Calculated properties

r2SCAN+rVV10 run on polar orthorhombic (Pca21) Hf0.5Zr0.5O2 with Y on 6.25% of the cation sites and compensating vacancies on 1.56% of the O sites, (111) film at -2% biaxial strain, one quasi-random Hf15Zr15Y2O63 cell finished: effective coordination of Y atoms = 6.4, mean Y bond length = 2.242 angstrom, effective coordination of Hf atoms = 6.7, mean Hf bond length = 2.117 angstrom, effective coordination of Zr atoms = 6.6, mean Zr bond length = 2.129 angstrom